[r²SCAN+U] ZnCoF5 in C2/c: field gradient Vzz (Zn) = 2.60 ×10²¹ V/m², field gradient's asymmetry (Zn) = 0.82, quadrupole coupling size (Zn) = 7.68 MHz, highest NQR line (Zn) = 2.09 MHz, field gradient Vzz (Co) = 17.2 ×10²¹ V/m², field gradient's asymmetry (Co) = 0.41
[r²SCAN+rVV10] SrCa4Te5 in I4/mmm: field gradient Vzz (Sr) = 1.77 ×10²¹ V/m², field gradient's asymmetry (Sr) = 0.00, quadrupole coupling size (Sr) = 13.1 MHz, highest NQR line (Sr) = 2.18 MHz